DFT results

## cinnabar-type CdTe [P3221], on the lattice of HgTe
PBE results
G_VRH: 14.86 GPa
VRH-averaged elastic modulus E: 38.61 GPa
elastic stiffness c11: 49.32 GPa
elastic stiffness c12: 18.80 GPa
elastic stiffness c13: 24.77 GPa
elastic stiffness c33: 53.76 GPa
observed: unstrained CdTe (F-43m): shear modulus 14.2 GPa; unstrained CdTe (cubic, F-43m): Young's modulus 36.52 GPa